Relaxed structures from a DFT study of a regular Ga-O bond near the interface of Al2O3 on Al0.25Ga0.75N(0001)

They can include metastable forms and reference structures, such as a clean host or a free molecule. Learned potentials proposed many of the starting structures, and made any amorphous part.

A reaction's end (Al71Ga56H6N75O79), relaxed in r2SCAN:
287
Lattice="11.4785 0 0 -0.4415 11.47 0 -0.3357 -0.4538 23.5157" pbc="T T T"
N 3.486 0.882 0.013
N 5.571 3.176 0.035
N 8.715 2.398 0.149
N 2.524 3.998 0.126
N 10.94 4.798 0.115
N 7.834 5.495 0.069
N 0.795 10.087 0.06
N 0.349 1.681 0.192
N 4.705 6.289 0.206
N 6.913 8.591 0.183
N 6.53 0.162 0.312
N 1.73 7.079 0.277
N 10.031 7.844 0.333
N 3.944 9.326 0.255
N 9.105 10.918 0.33
Al 5.168 1.456 0.724
Ga 2.175 2.175 0.72
Ga 10.469 3.007 0.745
Ga 7.342 3.717 0.687
Ga 4.316 4.461 0.768
Ga 1.213 5.252 0.805
Ga 9.563 5.999 0.813
Ga 6.532 6.763 0.783
Al 3.479 7.57 0.846
Ga 2.559 10.62 0.757
Ga 10.949 11.337 0.8
Al 8.277 0.719 0.877
Ga 0.348 8.348 0.85
Ga 8.657 9.091 0.902
Al 5.66 9.835 0.858
N 5.166 1.389 2.668
N 2.147 2.163 2.695
N 10.509 2.966 2.699
N 7.39 3.723 2.683
N 4.309 4.485 2.725
N 6.515 6.794 2.736
N 3.391 7.552 2.732
N 5.656 9.888 2.743
N 2.546 10.663 2.717
N 10.942 11.367 2.743
N 8.234 0.68 2.754
N 1.233 5.298 2.757
N 9.604 6.008 2.765
N 0.389 8.3 2.79
N 8.717 9.087 2.816
Al 6.498 0.179 3.333
Al 3.437 0.927 3.33
Ga 0.359 1.693 3.347
Ga 8.728 2.472 3.347
Ga 5.632 3.19 3.317
Ga 2.541 3.969 3.34
Ga 3.864 9.357 3.34
Ga 10.945 4.741 3.378
Ga 7.824 5.497 3.356
Ga 4.745 6.276 3.352
Al 1.676 7.038 3.375
Ga 10.063 7.802 3.378
Ga 6.945 8.574 3.404
Ga 0.801 10.11 3.388
Ga 9.158 10.888 3.387
N 6.522 0.17 5.23
N 3.404 0.888 5.246
N 0.31 1.714 5.304
N 8.78 2.47 5.304
N 5.642 3.211 5.275
N 2.54 3.967 5.293
N 10.927 4.699 5.338
N 7.808 5.537 5.309
N 4.792 6.301 5.309
N 1.662 7.025 5.273
N 10.033 7.832 5.327
N 3.84 9.375 5.288
N 0.822 10.118 5.332
N 9.17 10.831 5.339
N 6.987 8.551 5.353
Ga 8.285 0.674 5.916
Ga 5.179 1.423 5.886
Ga 2.096 2.182 5.939
Al 10.501 2.948 5.936
Ga 7.414 3.726 5.913
Ga 4.312 4.495 5.895
Ga 9.603 6.02 5.911
Al 6.526 6.796 5.907
Ga 3.429 7.57 5.91
Ga 0.345 8.319 5.93
Al 8.733 9.079 5.924
Ga 5.633 9.86 5.904
Al 2.55 10.618 5.907
Ga 11.389 -0.09 5.952
Ga 1.224 5.242 5.953
N 5.177 1.439 7.829
N 10.496 2.893 7.842
N 4.259 4.479 7.842
N 6.53 6.795 7.795
N 8.756 9.089 7.82
N 5.592 9.865 7.85
N 2.573 10.581 7.8
N -0.054 -0.059 7.91
N 8.293 0.699 7.874
N 2.062 2.208 7.917
N 7.442 3.693 7.867
N 1.257 5.208 7.934
N 9.617 6.009 7.851
N 3.44 7.608 7.861
N 0.35 8.309 7.879
Ga 5.631 3.227 8.431
Ga 4.757 6.282 8.417
Ga 6.966 8.607 8.431
Ga 6.512 0.182 8.485
Ga 3.416 0.895 8.469
Al 0.328 1.683 8.532
Al 8.752 2.44 8.46
Al 2.566 3.938 8.505
Ga 10.899 4.706 8.484
Ga 7.844 5.517 8.462
Ga 1.684 7.047 8.494
Ga 10.061 7.786 8.499
Al 3.865 9.364 8.456
Ga 0.816 10.091 8.525
Ga 9.198 10.877 8.49
N 8.777 2.461 10.347
N 4.766 6.254 10.342
N 3.88 9.39 10.35
N 6.481 0.192 10.444
N 3.428 0.828 10.403
N 5.604 3.267 10.37
N 2.625 3.918 10.445
N 10.858 4.686 10.44
N 7.818 5.534 10.413
N 6.947 8.682 10.366
N 9.219 10.878 10.436
N 0.282 1.681 10.478
N 1.7 7.031 10.464
N 10.069 7.755 10.451
N 0.862 10.052 10.492
Ga 7.408 3.713 10.903
Ga 1.21 5.198 10.853
Ga 5.139 1.496 10.993
Al 4.366 4.536 10.992
Ga 6.508 6.855 10.954
Ga 3.503 7.589 10.962
Ga 8.754 9.105 10.988
Al 5.612 9.898 10.975
Ga 8.287 0.677 11.06
Ga 2.096 2.073 11.087
Al 10.456 2.938 11.052
Ga 0.347 8.269 11.123
Al 2.585 10.568 11.103
Ga -0.057 -0.176 11.168
Ga 9.549 6.002 11.166
H 8.293 0.687 12.594
H 2.042 1.245 12.559
O 7.326 3.417 12.744
O 0.921 5.218 12.659
O 6.615 7.333 12.725
O 5.392 9.909 12.722
O 4.747 2.034 12.812
O 4.66 4.76 12.775
O 3.892 7.519 12.772
O 9.067 8.994 12.819
O 10.372 3.058 12.883
O 2.647 10.641 12.901
O 9.025 6.129 13.012
O 0.226 8.002 13.049
O -0.261 10.777 12.983
H 2.447 4.118 13.245
O 2.063 3.238 13.346
Al 8.175 7.67 13.546
Al 5.704 3.383 13.639
Al 5.364 8.311 13.691
Al 8.708 2.885 13.793
Al 0.293 3.862 13.788
Al 4.007 6.1 13.799
Al 0.806 6.529 13.802
Al 4.202 10.716 13.819
Al 10.577 9.276 13.922
Al 3.355 2.15 13.96
Al 1.173 11.188 14.132
O 8.724 1.282 14.609
O 2.394 6.163 14.629
O -0.363 5.458 14.651
O 5.565 0.414 14.796
Al 9.31 5.745 14.812
O 6.988 8.568 14.753
O 4.276 3.453 14.886
O 5.121 6.79 14.921
O 4.297 9.308 14.874
O 3.118 0.685 14.952
O 9.573 7.616 15.009
O 0.481 0.845 15.054
O 6.806 2.905 15.054
O 9.079 3.99 15.081
O 0.756 9.697 15.118
O 9.492 10.223 15.121
Al 10.21 0.478 15.242
Al 7.077 1.073 15.427
O 0.646 3.406 15.469
O 7.522 5.85 15.553
Al 8.024 9.558 15.842
Al 6.521 7.252 16.02
Al 7.52 4.139 16.213
Al 4.524 0.765 16.339
Al -0.177 4.768 16.423
Al 2.349 6.344 16.421
O 7.268 11.016 16.41
Al 0.528 1.956 16.577
Al 4.37 3.843 16.611
Al 4.033 9.033 16.555
O 2.51 8.106 16.703
O 10.308 1.291 16.788
Al 0.99 9.145 16.764
O 9.729 5.718 16.873
O 0.742 6.148 16.917
Al 9.638 7.499 16.932
O 6.158 1.358 17.018
O 7.98 8.195 16.998
O 3.798 2.253 17.141
O 5.946 4.399 17.246
O 5.309 7.947 17.226
O 3.27 5.104 17.275
O 10.81 8.792 17.305
O 3.952 10.672 17.286
O -0.239 3.425 17.639
O 8.496 3.708 17.697
Al 7.154 0.302 17.931
O 1.496 1.339 18.011
Al 9.614 2.385 17.984
O 1.573 9.817 18.36
Al 9.065 5.257 18.6
O 8.48 1.107 18.659
Al 3.241 2.231 18.817
O 9.724 7.153 18.899
Al 5.061 7.581 18.945
Al 10.268 9.203 18.99
Al 1.509 -0.081 19.106
Al 5.881 4.543 19.069
O 5.892 10.714 19.083
O 2.09 3.597 19.227
O 8.671 10.023 19.216
Al 4.075 10.576 19.209
O -0.641 10.92 19.186
Al 2.915 5.22 19.253
O 4.637 5.917 19.298
O 3.738 8.735 19.251
Al 0.26 3.36 19.386
O 1.686 6.569 19.372
O 3.388 0.525 19.475
O 10.543 2.049 19.527
O 4.771 3.191 19.529
Al 1.945 8.375 19.527
Al 9.833 0.38 19.577
O 10.621 4.859 19.553
O 7.513 5.135 19.589
Al -0.18 6.591 19.719
Al 7.094 9.607 19.721
O 6.491 8.009 19.804
O 0.127 8.444 19.963
O 1.573 -0.344 21.023
O 6.702 1.996 21.212
O 0.535 3.528 21.243
O 3.032 5.04 21.181
O 3.98 10.529 21.189
O 9.27 0.518 21.299
O 2.05 8.591 21.348
O 3.391 2.201 21.43
Al 5.211 2.847 21.42
O 5.777 4.675 21.418
Al 3.174 0.373 21.549
O 8.918 3.77 21.479
Al 7.575 5.045 21.529
O 10.828 6.309 21.485
O 7.214 9.675 21.495
O 8.011 6.841 21.609
O 4.813 7.555 21.592
O 10.005 9.196 21.617
Al 0.468 9.515 21.628
Al 10.577 4.479 21.714
Al 8.321 2.036 21.768
Al 2.231 3.555 21.762
Al 6.615 7.989 21.753
Al 4.456 5.811 21.858
Al 3.668 8.923 21.908
Al 9.617 7.463 22.024
Al 8.728 10.388 22.029
H 0.009 1.206 22.685
H 6.222 -0.311 22.802
H 1.357 6.646 22.772

A reaction's end (Al71Ga56H6N75O79), relaxed in r2SCAN:
287
Lattice="11.4785 0 0 -0.4415 11.47 0 -0.3357 -0.4538 23.5157" pbc="T T T"
N 3.487 0.887 0.016
N 5.574 3.179 0.038
N 2.524 4 0.121
N 10.944 4.795 0.114
N 7.84 5.495 0.066
N 0.796 10.091 0.062
N 0.351 1.683 0.196
N 8.718 2.399 0.15
N 4.707 6.29 0.201
N 6.917 8.594 0.186
N 6.531 0.165 0.316
N 1.731 7.081 0.277
N 10.036 7.844 0.327
N 3.945 9.33 0.256
N 9.109 10.923 0.328
Al 5.17 1.459 0.726
Ga 2.176 2.179 0.722
Ga 10.47 3.007 0.749
Ga 7.345 3.72 0.686
Ga 4.317 4.465 0.765
Ga 1.215 5.254 0.804
Ga 9.566 6 0.809
Ga 6.535 6.763 0.779
Al 3.482 7.573 0.843
Ga 2.56 10.624 0.758
Ga 10.951 11.34 0.805
Al 8.278 0.72 0.88
Ga 0.35 8.353 0.851
Ga 8.662 9.093 0.899
Al 5.662 9.837 0.86
N 5.164 1.392 2.671
N 2.145 2.168 2.698
N 10.508 2.969 2.704
N 7.391 3.725 2.686
N 4.308 4.489 2.725
N 6.516 6.797 2.735
N 3.391 7.557 2.73
N 5.655 9.892 2.747
N 2.544 10.668 2.72
N 10.941 11.371 2.749
N 8.233 0.683 2.759
N 1.232 5.303 2.757
N 9.605 6.012 2.764
N 0.387 8.305 2.792
N 8.718 9.091 2.816
Al 6.496 0.183 3.339
Al 3.435 0.931 3.332
Ga 5.632 3.193 3.317
Ga 2.541 3.974 3.341
Ga 4.746 6.282 3.35
Ga 3.862 9.362 3.343
Ga 0.358 1.697 3.353
Ga 8.728 2.474 3.353
Ga 10.943 4.745 3.379
Ga 7.825 5.5 3.357
Al 1.676 7.043 3.372
Ga 10.062 7.805 3.38
Ga 6.946 8.578 3.404
Ga 0.801 10.115 3.395
Ga 9.156 10.891 3.391
N 6.515 0.177 5.24
N 3.398 0.895 5.249
N 0.306 1.719 5.313
N 8.778 2.474 5.314
N 5.641 3.214 5.276
N 2.538 3.973 5.295
N 10.922 4.702 5.341
N 7.807 5.541 5.312
N 4.791 6.312 5.308
N 1.661 7.032 5.27
N 10.029 7.836 5.332
N 3.834 9.383 5.294
N 0.82 10.125 5.342
N 9.166 10.837 5.345
N 6.986 8.558 5.355
Ga 8.28 0.678 5.925
Ga 5.168 1.43 5.895
Ga 2.092 2.189 5.942
Al 10.499 2.955 5.949
Ga 7.411 3.73 5.917
Ga 4.315 4.504 5.887
Ga 1.218 5.252 5.948
Ga 9.602 6.023 5.919
Al 6.527 6.803 5.907
Ga 3.424 7.578 5.912
Ga 0.343 8.322 5.931
Al 8.731 9.084 5.93
Ga 5.627 9.863 5.907
Al 2.548 10.63 5.918
Ga 11.383 -0.084 5.961
N 5.151 1.448 7.843
N 4.267 4.493 7.83
N 6.533 6.803 7.795
N 8.754 9.097 7.829
N 2.571 10.605 7.817
N -0.062 -0.055 7.923
N 8.28 0.703 7.887
N 2.052 2.225 7.922
N 10.493 2.9 7.864
N 7.437 3.696 7.873
N 1.249 5.222 7.924
N 9.617 6.01 7.862
N 3.43 7.619 7.865
N 0.347 8.309 7.879
N 5.582 9.866 7.854
Ga 5.625 3.233 8.438
Ga 4.757 6.296 8.411
Ga 6.963 8.614 8.435
Ga 6.487 0.187 8.482
Ga 3.39 0.92 8.507
Al 0.326 1.685 8.546
Al 8.744 2.444 8.469
Al 2.57 3.966 8.476
Ga 10.906 4.718 8.505
Ga 7.84 5.521 8.468
Ga 1.678 7.049 8.505
Ga 10.059 7.79 8.507
Al 3.854 9.373 8.467
Ga 0.814 10.087 8.52
Ga 9.189 10.883 8.508
N 4.77 6.277 10.331
N 6.428 0.196 10.432
N 8.768 2.459 10.36
N 5.601 3.269 10.376
N 2.651 3.977 10.387
N 7.817 5.534 10.418
N 6.942 8.693 10.37
N 3.857 9.407 10.366
N 3.359 0.889 10.478
N 0.296 1.675 10.501
N 10.876 4.694 10.476
N 1.696 7.025 10.48
N 10.068 7.759 10.455
N 0.87 10.031 10.476
N 9.206 10.891 10.467
Ga 7.399 3.718 10.923
Ga 1.235 5.198 10.89
Ga 8.233 0.679 11.045
Ga 5.112 1.515 11.028
Al 4.379 4.562 10.983
Ga 6.506 6.861 10.956
Ga 3.497 7.593 10.974
Ga 8.749 9.103 11.002
Al 5.596 9.899 10.976
Ga 2.079 2.229 11.067
Al 10.452 2.932 11.052
Al 2.562 10.597 11.115
Ga -0.034 -0.211 11.163
Ga 9.545 6.008 11.178
Ga 0.348 8.255 11.151
H 8.04 0.698 12.577
O 4.735 4.773 12.743
O 1.177 4.991 12.722
O 6.615 7.332 12.723
O 5.376 9.892 12.722
O 4.723 2.038 12.849
O 7.324 3.397 12.762
O 3.882 7.479 12.778
O 9.086 8.962 12.824
O 10.384 3.035 12.875
O -0.097 10.601 12.945
O 2.646 10.796 12.912
H 9.732 0.537 12.999
O 1.857 2.427 12.983
O 9.018 6.109 13.016
O 0.243 7.85 13.048
H 10.473 0.563 13.091
Al 5.674 3.404 13.628
Al 8.171 7.648 13.555
Al 0.506 3.577 13.671
Al 5.342 8.277 13.692
Al 8.74 2.893 13.764
Al 3.991 6.033 13.806
Al 0.849 6.364 13.79
Al 4.216 10.719 13.816
Al 3.303 2.176 13.989
Al 10.608 9.171 13.953
Al 1.173 11.137 14.196
O -0.353 5.343 14.604
O 8.64 1.332 14.662
O 2.414 6.173 14.662
O 5.525 0.416 14.817
O 4.122 3.561 14.839
Al 9.347 5.713 14.81
O 6.981 8.559 14.75
O 5.115 6.769 14.917
O 4.27 9.301 14.863
O 3.065 0.718 15.021
O 0.421 0.79 15.017
O 9.624 7.607 14.992
O 6.653 2.946 15.1
O 9.023 3.969 15.076
O 0.772 9.642 15.144
O 9.479 10.206 15.095
Al 10.14 0.466 15.236
Al 7.014 1.115 15.448
O 0.865 3.346 15.4
O 7.535 5.866 15.539
Al 8.012 9.556 15.837
Al 6.519 7.244 16.015
Al 7.492 4.155 16.194
Al -0.105 4.739 16.339
Al 4.485 0.76 16.357
Al 2.362 6.356 16.431
O 7.256 11.015 16.402
Al 0.559 1.912 16.535
Al 4.352 3.874 16.583
Al 4.038 9.033 16.553
O 2.527 8.103 16.744
O 10.313 1.283 16.767
O 9.757 5.7 16.827
Al 1 9.113 16.793
O 0.746 6.145 16.884
Al 9.654 7.483 16.915
O 6.132 1.342 17.047
O 7.997 8.186 16.98
O 3.812 2.283 17.134
O 5.927 4.438 17.239
O 5.317 7.952 17.225
O 3.271 5.121 17.3
O 10.813 8.785 17.311
O 3.943 10.663 17.295
O -0.205 3.407 17.549
O 8.488 3.707 17.673
Al 7.156 0.29 17.93
Al 9.613 2.385 17.942
O 1.508 1.309 17.974
O 1.575 9.807 18.379
O 8.485 1.107 18.641
Al 9.079 5.251 18.561
Al 3.276 2.242 18.817
O 9.723 7.127 18.873
Al 5.066 7.584 18.946
Al 10.271 9.207 18.986
Al 1.516 -0.081 19.101
Al 5.887 4.552 19.061
O 5.894 10.707 19.087
O 2.101 3.589 19.21
Al 2.921 5.222 19.246
O 8.674 10.023 19.211
Al 4.076 10.572 19.215
O -0.637 10.922 19.188
Al 0.273 3.363 19.333
O 4.644 5.923 19.315
O 3.743 8.732 19.271
O 1.684 6.564 19.364
O 3.396 0.533 19.47
O 10.554 2.061 19.477
O 4.787 3.193 19.533
O 10.643 4.846 19.496
Al 1.947 8.367 19.536
Al 9.84 0.392 19.561
O 7.526 5.13 19.577
Al -0.183 6.577 19.698
Al 7.1 9.605 19.723
O 6.496 8.009 19.806
O 0.119 8.431 19.962
O 1.578 -0.341 21.022
O 6.705 1.989 21.218
O 0.538 3.522 21.218
O 3.034 5.037 21.176
O 3.979 10.534 21.193
O 9.284 0.527 21.289
O 3.398 2.205 21.43
Al 5.219 2.85 21.42
O 5.787 4.676 21.42
O 2.046 8.588 21.354
O 8.926 3.765 21.47
Al 7.584 5.047 21.513
O 10.813 6.286 21.462
O 7.221 9.678 21.496
Al 3.176 0.378 21.551
O 8.012 6.843 21.607
O 4.817 7.559 21.599
O 10.01 9.196 21.618
Al 0.467 9.519 21.628
Al 10.585 4.462 21.712
Al 8.324 2.036 21.768
Al 2.229 3.554 21.755
Al 4.461 5.812 21.848
Al 6.618 7.992 21.755
Al 3.668 8.924 21.906
Al 9.622 7.458 22.016
Al 8.736 10.395 22.024
H 0.009 1.206 22.69
H 6.224 -0.307 22.805
H 1.359 6.649 22.771

A reaction's end (Al71Ga56H6N75O79), relaxed in r2SCAN:
287
Lattice="11.4785 0 0 -0.4415 11.47 0 -0.3357 -0.4538 23.5157" pbc="T T T"
N 3.489 0.894 0.018
N 5.577 3.185 0.039
N 8.72 2.405 0.15
N 2.527 4.006 0.124
N 10.948 4.802 0.115
N 7.842 5.502 0.065
N 0.799 10.1 0.061
N 0.354 1.691 0.197
N 4.71 6.298 0.2
N 6.919 8.602 0.186
N 6.533 0.173 0.316
N 1.734 7.089 0.276
N 10.039 7.852 0.325
N 3.947 9.338 0.255
N 9.111 10.93 0.329
Al 5.172 1.467 0.728
Ga 2.179 2.186 0.726
Ga 10.472 3.014 0.749
Ga 7.347 3.727 0.687
Ga 4.321 4.472 0.766
Ga 1.218 5.262 0.804
Ga 9.569 6.008 0.808
Ga 6.538 6.771 0.778
Al 3.486 7.582 0.842
Ga 2.563 10.632 0.76
Ga 10.954 11.348 0.806
Al 8.28 0.727 0.881
Ga 0.353 8.362 0.85
Ga 8.665 9.1 0.9
Al 5.664 9.845 0.861
N 5.167 1.402 2.673
N 2.149 2.178 2.701
N 10.512 2.979 2.703
N 7.394 3.735 2.686
N 4.312 4.499 2.726
N 6.52 6.808 2.734
N 3.394 7.57 2.73
N 5.657 9.903 2.747
N 2.548 10.679 2.722
N 10.945 11.382 2.75
N 8.236 0.693 2.76
N 1.236 5.315 2.757
N 9.608 6.024 2.762
N 0.39 8.318 2.791
N 8.721 9.101 2.816
Al 6.499 0.195 3.341
Al 3.44 0.942 3.338
Ga 5.635 3.202 3.319
Ga 2.544 3.986 3.342
Ga 4.749 6.294 3.348
Ga 3.865 9.376 3.347
Ga 0.362 1.708 3.354
Ga 8.731 2.485 3.353
Ga 10.946 4.756 3.377
Ga 7.828 5.511 3.355
Al 1.679 7.057 3.372
Ga 10.066 7.817 3.38
Ga 6.948 8.589 3.404
Ga 0.805 10.127 3.397
Ga 9.16 10.902 3.393
N 6.519 0.191 5.242
N 3.404 0.909 5.256
N 0.312 1.734 5.313
N 8.783 2.486 5.313
N 5.645 3.223 5.278
N 2.542 3.988 5.296
N 10.925 4.717 5.337
N 7.81 5.555 5.309
N 4.794 6.327 5.305
N 1.662 7.051 5.269
N 10.033 7.851 5.33
N 3.838 9.402 5.299
N 0.825 10.142 5.344
N 9.17 10.851 5.347
N 6.987 8.573 5.355
Ga 8.283 0.692 5.927
Ga 5.174 1.44 5.906
Ga 2.097 2.203 5.947
Al 10.504 2.969 5.945
Ga 7.415 3.744 5.915
Ga 4.321 4.518 5.883
Ga 1.22 5.271 5.942
Ga 9.605 6.038 5.916
Al 6.529 6.817 5.905
Ga 3.428 7.594 5.909
Ga 0.344 8.342 5.934
Al 8.733 9.097 5.929
Ga 5.632 9.88 5.914
Al 2.551 10.646 5.929
Ga 11.387 -0.069 5.963
N 4.277 4.509 7.822
N 6.536 6.818 7.792
N 8.754 9.108 7.825
N 2.571 10.624 7.834
N -0.059 -0.035 7.924
N 8.285 0.718 7.888
N 5.16 1.457 7.86
N 2.061 2.244 7.929
N 10.5 2.917 7.855
N 7.442 3.71 7.869
N 1.251 5.249 7.916
N 9.619 6.028 7.858
N 3.435 7.64 7.859
N 0.346 8.338 7.883
N 5.589 9.889 7.863
Ga 5.631 3.248 8.439
Ga 4.758 6.314 8.405
Ga 6.963 8.626 8.437
Ga 6.502 0.204 8.51
Ga 3.397 0.938 8.527
Al 0.331 1.705 8.549
Al 8.753 2.461 8.463
Al 2.575 3.997 8.46
Ga 10.908 4.734 8.495
Ga 7.844 5.535 8.463
Ga 1.681 7.08 8.497
Ga 10.06 7.807 8.508
Al 3.861 9.39 8.47
Ga 0.809 10.114 8.541
Ga 9.192 10.893 8.499
N 8.786 2.478 10.349
N 4.767 6.295 10.322
N 5.61 3.283 10.376
N 2.658 4.034 10.363
N 7.82 5.546 10.412
N 6.936 8.695 10.371
N 3.868 9.42 10.366
N 9.201 10.882 10.447
N 6.46 0.214 10.478
N 3.364 0.914 10.514
N 0.308 1.7 10.5
N 10.881 4.713 10.463
N 1.694 7.073 10.465
N 10.065 7.774 10.458
N 0.856 10.07 10.51
Ga 7.414 3.727 10.917
Ga 1.234 5.25 10.867
Ga 6.501 6.864 10.946
Ga 5.128 1.532 11.05
Ga 2.094 2.307 11.042
Al 10.469 2.951 11.045
Al 4.39 4.582 10.975
Ga 3.497 7.605 10.984
Ga 8.734 9.104 11.005
Al 5.606 9.906 10.993
Ga 8.282 0.698 11.065
Al 2.574 10.592 11.118
Ga -0.086 -0.202 11.193
Ga 9.549 6.018 11.172
Ga 0.339 8.284 11.156
H 1.575 0.526 12.499
H 8.336 0.711 12.598
O 4.76 4.772 12.728
O 1.12 5.13 12.686
O 6.569 7.285 12.725
O 5.372 9.861 12.735
O 7.363 3.38 12.754
O 3.853 7.445 12.793
O 8.992 8.919 12.828
H 1.344 1.14 12.863
O 4.75 2.056 12.87
O 10.433 3.015 12.872
O 2.635 10.645 12.924
O 1.965 2.755 12.977
O 9.01 6.084 13.012
O -0.331 10.594 12.999
O 0.205 7.901 13.055
Al 5.721 3.419 13.62
Al 8.113 7.591 13.556
Al 8.789 2.849 13.745
Al 0.507 3.717 13.683
Al 5.311 8.242 13.702
Al 3.976 5.987 13.82
Al 0.841 6.445 13.806
Al 4.2 10.683 13.825
Al 10.491 9.137 13.941
Al 3.329 2.266 13.999
Al 1.125 11.09 14.181
O 8.688 1.274 14.618
O -0.338 5.351 14.602
O 2.394 6.17 14.681
O 5.537 0.382 14.806
O 4.169 3.637 14.848
Al 9.348 5.693 14.801
O 6.954 8.518 14.761
O 5.094 6.732 14.933
O 4.264 9.272 14.879
O 0.426 0.786 15.011
O 3.073 0.757 14.952
O 9.62 7.587 14.987
O 6.689 2.914 15.088
O 9.05 3.939 15.063
O 9.452 10.167 15.133
Al 10.16 0.421 15.247
O 0.785 9.638 15.162
Al 7.036 1.081 15.424
O 0.857 3.358 15.402
O 7.534 5.839 15.504
Al 7.975 9.524 15.849
Al 6.501 7.203 16.02
Al 7.513 4.13 16.184
Al 4.493 0.762 16.329
Al -0.109 4.731 16.349
Al 2.355 6.35 16.449
O 7.245 10.998 16.404
Al 0.56 1.914 16.522
Al 4.372 3.894 16.597
Al 4.032 9.024 16.569
O 10.32 1.267 16.765
O 9.75 5.687 16.816
O 2.521 8.094 16.769
Al 1.001 9.116 16.803
O 0.738 6.134 16.905
Al 9.655 7.471 16.915
O 6.138 1.341 17.024
O 7.986 8.148 16.982
O 3.818 2.29 17.108
O 5.95 4.447 17.24
O 5.313 7.938 17.23
O 3.276 5.123 17.316
O 10.813 8.776 17.314
O 3.936 10.669 17.285
O -0.208 3.395 17.552
O 8.495 3.696 17.671
Al 7.149 0.294 17.924
Al 9.621 2.374 17.939
O 1.519 1.31 17.962
O 1.576 9.811 18.387
O 8.486 1.1 18.635
Al 9.082 5.242 18.562
Al 3.266 2.24 18.789
O 9.726 7.111 18.867
Al 5.067 7.585 18.954
Al 10.273 9.206 18.985
Al 1.517 -0.075 19.1
Al 5.893 4.553 19.067
O 5.89 10.712 19.084
O 2.1 3.585 19.209
O 8.675 10.018 19.208
Al 4.071 10.579 19.21
O -0.635 10.921 19.185
Al 0.273 3.358 19.337
Al 2.926 5.216 19.254
O 4.65 5.924 19.325
O 3.746 8.737 19.269
O 1.69 6.562 19.373
O 3.394 0.541 19.466
O 10.556 2.053 19.479
O 4.782 3.197 19.52
O 10.647 4.839 19.497
Al 1.948 8.366 19.537
Al 9.838 0.387 19.561
O 7.534 5.126 19.579
Al -0.179 6.572 19.694
Al 7.098 9.613 19.724
O 6.498 8.016 19.809
O 0.118 8.427 19.96
O 1.577 -0.333 21.022
O 6.706 1.994 21.213
O 0.541 3.52 21.222
O 3.038 5.035 21.178
O 3.977 10.541 21.19
O 9.281 0.528 21.287
O 3.404 2.208 21.436
Al 5.218 2.852 21.416
O 5.79 4.677 21.416
O 2.046 8.595 21.353
O 8.929 3.766 21.472
Al 7.588 5.05 21.515
O 10.813 6.287 21.459
O 7.222 9.686 21.497
Al 3.177 0.385 21.552
O 8.014 6.847 21.606
O 4.818 7.564 21.598
O 10.012 9.201 21.617
Al 0.469 9.526 21.628
Al 10.588 4.464 21.713
Al 8.324 2.039 21.767
Al 2.232 3.553 21.759
Al 4.464 5.816 21.845
Al 6.62 7.998 21.756
Al 3.669 8.932 21.906
Al 9.625 7.462 22.014
Al 8.737 10.399 22.027
H 0.015 1.214 22.691
H 6.226 -0.299 22.806
H 1.362 6.657 22.771
